First-principles data

According to the learned potential PET-MAD, at its own relaxed structure and not DFT's, hexagonal Mg7Pd intermetallic (No. 174) has a volume V after geometry optimisation with a machine-learned force field of 21.23 A^3/atom, a ML-potential energy of formation for structures optimised with the same potential of -0.150 eV per atom and a ML-potential decomposition energy (negative if stable, all structures relaxed with the same potential) of 65 meV per atom. At the the learned potential PET-OMat, at its own relaxed structure and not DFT's level, tetragonal NdRe5Si3 (neodymium rhenium silicide) (No. 123) shows a volume V after geometry optimisation with a machine-learned force field of 16.51 A^3/atom, a ML-potential energy of formation for structures optimised with the same potential of -0.120 eV per atom and a ML-potential decomposition energy (negative if stable, all structures relaxed with the same potential) of 295 meV per atom. At the the learned potential PET-MAD, at its own relaxed structure and not DFT's level, tetragonal Ti2Ir3Cu3 intermetallic (No. 123) shows a volume V after geometry optimisation with a machine-learned force field of 13.77 A^3/atom, a ML-potential energy of formation for structures optimised with the same potential of -0.520 eV per atom and a ML-potential decomposition energy (negative if stable, all structures relaxed with the same potential) of 63 meV per atom. At the the learned potential PET-MAD, at its own relaxed structure and not DFT's level, tetragonal CsScO2 (cesium scandium oxide) (No. 122) shows a volume V after geometry optimisation with a machine-learned force field of 20.74 A^3/atom, a ML-potential energy of formation for structures optimised with the same potential of -2.944 eV per atom and a ML-potential decomposition energy (negative if stable, all structures relaxed with the same potential) of -26 meV per atom. According to the learned potential PET-MAD, at its own relaxed structure and not DFT's, trigonal CsRbNa2O4 (cesium rubidium sodium oxide) (No. 164) has a volume V after geometry optimisation with a machine-learned force field of 17.42 A^3/atom, a ML-potential energy of formation for structures optimised with the same potential of -1.159 eV per atom and a ML-potential decomposition energy (negative if stable, all structures relaxed with the same potential) of 13 meV per atom. According to the learned potential PET-MAD, at its own relaxed structure and not DFT's, CdSb2Po2Br4 (P3m1) has a volume V after geometry optimisation with a machine-learned force field of 34.27 A^3/atom and a ML-potential energy of formation for structures optimised with the same potential of -0.560 eV per atom. According to the learned potential PET-OMATPES, at its own relaxed structure and not DFT's, hexagonal Th3CoBe3Si2 (thorium cobalt beryllium silicide) (No. 189) has a volume V after geometry optimisation with a machine-learned force field of 18.93 A^3/atom, a ML-potential energy of formation for structures optimised with the same potential of -0.280 eV per atom and a ML-potential decomposition energy (negative if stable, all structures relaxed with the same potential) of 245 meV per atom. According to the learned potential PET-MAD, at its own relaxed structure and not DFT's, trigonal AcBr2 (actinium bromide) (No. 164) has a volume V after geometry optimisation with a machine-learned force field of 38.53 A^3/atom, a ML-potential energy of formation for structures optimised with the same potential of -1.912 eV per atom and a ML-potential decomposition energy (negative if stable, all structures relaxed with the same potential) of 121 meV per atom. At the the learned potential PET-MAD, at its own relaxed structure and not DFT's level, rhombohedral ordered Cs0.5Rb0.5Au (No. 166) shows a volume V after geometry optimisation with a machine-learned force field of 43.48 A^3/atom, a ML-potential energy of formation for structures optimised with the same potential of -0.246 eV per atom and a ML-potential decomposition energy (negative if stable, all structures relaxed with the same potential) of 89 meV per atom.